When monoclinic Ca1 Lu2 Po4 (P2/m) is calculated with DD-r²SCANH, the computed largest gap near E_F is 1.375 eV and the computed highest occupied to lowest unoccupied eigenvalue gap is 1.375 eV.
When the trigonal Cs2 F6 Tc1 (11-20) surface (P-3m1) (12.4 Å film) is calculated with HSE, the computed band gap is 0.00 eV.
When a neutral H interstitial in RbCd4P2As (R-3m) (32-atom cell, from the pure elements) is calculated with GGA-PBEsol, the defect formation enthalpy ΔH_f is 0.62 eV.
When Ag2CrO2 (P-3m1) is calculated with MS-B86bl, the total magnetic moment per atom is 0.55 Bohr magnetons per atom.
We ran r²SCAN on the hexagonal Ru1 Sb2 Y6 (10-10) surface (P-62m) (14.1 Å film) and found that its average nearest-neighbor distance is 3.020 Å, its film thickness t from the outermost nuclear positions is 12.40 Å and its minimum atomic pair distance r_min is 2.794 Å.
We ran HSE on the tetragonal Fe5 Sc1 Ta4 (110) surface (P4/mmm) (8.6 Å film) and found that its mean density of states in a window of roughly ±0.2 eV centred on E_F is 0.462 states/eV per atom, its spin polarization around the Fermi energy is 9.18 % and its maximum atom-resolved spin moment is 2.442 Bohr magnetons.
We ran HSE on Sb on the As site (SbAs) (next to 4 In) in triclinic As3 Ga1 In3 P1 (P1) (1 in 12) and found that its substitution energy E_sub is 0.62 eV.
When the monoclinic Nb1 Ni1 O4 (100) surface (C2/m) (11.4 Å film) is calculated with HSE03, the computed band gap is 0.00 eV.
We ran v2-sregTM on triclinic Ir3 P8 Rh1 (P1) and found that its onset energy of strong light absorption (abs. coeff. 10/μm) is 1.713 eV, its reflectance R at λ = 589 nm is 44.38 %, its n at 589 nm is 4.831, its k at 589 nm is 0.862, its n at 193 nm is 2.081 and its k at 193 nm is 2.508.
We ran r²SCAN+SOC on a neutral Sn interstitial (Sn_i) in tetragonal La1 Se1 Sn1 (I4/mmm) (30-atom cell, from the pure elements) (remark: doubtful: it includes the strain energy of another functional's geometry) and found that its defect formation enthalpy ΔH_f is 0.43 eV.
When Pt5SnSb (P4/mmm) is calculated with r²SCAN-L, the mean density of states in a window of roughly ±0.4 eV centred on E_F is 0.377 states/eV per atom.
When orthorhombic Co5 Mo1 Ru1 Ta1 (Amm2) is calculated with MACE-MPA-0 (machine-learned potential), the compression modulus is 234 GPa.
We ran GGA-PBEsol on the (11-20) surface of RbSnInCl6 (P312) (3.5 Å film) and found that its IP is 6.59 eV.
When the (100) surface of SnTe5 (P2/m) (11.0 Å film) is calculated with GGA-PBEsol, the mean density of states in a window of roughly ±0.2 eV centred on E_F is 0.496 states/eV per atom.
We ran r²SCAN on Te on the Sb site (TeSb) (next to 4 Al) in orthorhombic ordered Ga0.25Al0.75Sb (Amm2) (1 in 16) and found that its a is 4.383 Å, its lattice constant b is 8.736 Å, its cell parameter along the c axis is 12.32 Å, its average distance from the impurity site to the 4 nearest atoms is 2.769 Å and its ΔV/V (per-atom volumes) is 0.305 %.
We ran r²SCAN+rVV10 on the monoclinic Al1 B1 N2 (010) surface (Pc) (11.3 Å film) and found that its electron affinity is 1.82 eV.